| Compound | Symmetry | System | Method | Result | measured |
|---|---|---|---|---|---|
| calcium tin fluoride (CaSnF₆) | R3̄, #148 | - | r2SCAN+rVV10 | bulk modulus 19 GPa | - |
| Na2S4O6·2H2O | C2 | - | r2SCAN+rVV10 | net magnetic moment 0.00 μB per atom | - |
| thallium bismuth sulfide (TlBiS₂) | R3̄m, #166 | - | r²SCAN | formation energy -0.49 eV per atom | - |
| ordered In₀.₅Al₀.₅Sb | I4̄2d, #122 | - | r2SCAN+rVV10 | shear modulus 27 GPa; Young's modulus 69 GPa | - |
| potassium tin antimonide (KSnSb) | P6₃mc, #186 | - | r2SCAN+rVV10 | bulk modulus 26 GPa | - |
| MgGa2GeN4 | Pmn21 | - | HSE | theoretical band gap 3.68 eV | - |
| Fe₅Al₆ intermetallic | I4/mmm, #139 | - | r²SCAN | largest atomic moment 2.23 μB; magnetisation 0.00 T; size of the spin polarisation at Fermi level 0.00 %; lead of parallel spins over the best other order -62 meV per magnetic atom | - |
| InSe3 | P1 | - | r2SCAN+rVV10 | net magnetic moment 0.00 μB per atom | - |
| Ge₂As₂Te₅ | P3̄m1, #164 | - | r2SCAN+rVV10 | bulk modulus 39 GPa | - |
| Tm₂NiSn₆ intermetallic | Cmmm, #65 | (151)-oriented surface, treated as non-magnetic | r2SCAN+rVV10 | work function 4.28 eV | - |
| silver magnesium fluoride (Ag₆MgF₁₂) | R3̄, #148 | (101̄1)-oriented surface | r²SCAN | work function 6.46 eV | - |
| NiSnSb | P21/c | - | r²SCAN | formation energy -0.14 eV per atom | - |
| manganese aluminum nitride (Mn₂AlN) | P6₃/mmc, #194 | - | r²SCAN | shear modulus 89 GPa; Young's modulus 213 GPa | - |
| titanium nickel antimonide (Ti₅NiSb₃) | P6₃/mcm, #193 | - | r²SCAN | theoretical band gap 0.00 eV | - |
| C5A3 (Ca₅Al₆O₁₄) | - | (110)-oriented surface | r²SCAN | surface energy 1.29 J/m² | - |
| Ti₄WBi₂ intermetallic | I4/mcm, #140 | - | r²SCAN | density 8.93 g/cm³; energy above competing phases 73 meV/atom; cohesive energy 4.61 eV/atom; states at Fermi level 0.38 per eV per atom | - |
| lead oxide (PbO₂) | I4̄2d, #122 | - | r²SCAN | density 6.29 g/cm³; energy above competing phases 377 meV/atom; cohesive energy 3.42 eV/atom | PbO2 (P42/mnm): density = 9.643 g/cm³ (293 K); PbO2 (rutile, P42/mnm): cohesive energy = 232.3 kcal/mol, or 3.358 eV per atom |
| potassium iridium sulfide (KIrS₂) | R3̄m, #166 | - | r²SCAN | net magnetic moment 0.00 μB per atom | - |
| nickel arsenide (NiAs₂) | C2/c, #15 | (100)-oriented surface, treated as non-magnetic | r²SCAN | work function 4.61 eV | - |
| manganese nitride (MnN) | F4̄3m, #216 | - | r²SCAN | net magnetic moment 0.00 μB per atom | - |
| half-Heusler MnPtSb | - | - | r²SCAN | net magnetic moment 1.39 μB per atom | saturation moment per atom = 1.3 μB (C1b, approximate value) |
| RbBS₂ | R3̄c, #167 | - | r²SCAN | formation energy -1.02 eV per atom | - |
| manganese iron boride (MnFe₂B₄) | Immm, #71 | - | r2SCAN+DMFT at 600 K with a fixed double counting, paramagnetic | paramagnet's gap by DMFT 0.0 eV; largest instantaneous local moment along one axis by DMFT 2.14 μB; paramagnet's largest lasting local moment along one axis by DMFT 1.07 μB | - |
| GeV₃O₉ | Cc, #9 | - | r2SCAN+DMFT at 600 K | magnetic ions' share of the states at the poorer edge of the gap by DMFT, taken as 0 if there is no gap or a wide band sets it 30 % | - |